When Ni3Rh13 (Amm2, #38) is calculated with r2SCAN meta-GGA, the bulk modulus is 243 GPa.
We ran r2SCAN meta-GGA on CoV8 (R-3, #148) and found that its bulk modulus is 174 GPa.